First-principles data

According to B3LYP-D4/C-PCM with no outer waters, [Cr(NH₂OH)₂(H₂O)₄]³⁺ in aqueous solution (octahedral, quartet, ligand bound by 2 O on N, protonated at amine N ×2; ligand, in any protonation state: hydroxylamine) has a highest harmonic wavenumber of 3795 cm-1.

According to B3LYP-D4/C-PCM with no outer waters, [Cu(C₅H₈NO₂)(H₂O)₄]+ in aqueous media (octahedral, doublet, ligand bound by 1 amine N and 1 carboxyl O; ligand, in any protonation state: L-prolinate) has a highest harmonic wavenumber of 3848 cm-1.

According to B3LYP-D4/C-PCM with no outer waters, [TeO₂(C₂H₃O₂)(OH)₃]2- in aqueous media (octahedral, singlet, ligand bound by 1 carboxyl O; ligand, in any protonation state: acetate) has a highest harmonic wavenumber of 3754 cm-1.

At the B3LYP-D4/C-PCM with no outer waters level, [Pd(C₂H₃N₃)₂(H₂O)₂]²⁺ in aqueous solution (square planar, singlet, ligand bound by 2 ring N, protonated at ring N ×2; ligand, in any protonation state: 1,2,4-triazole) shows a highest harmonic wavenumber of 3782 cm-1.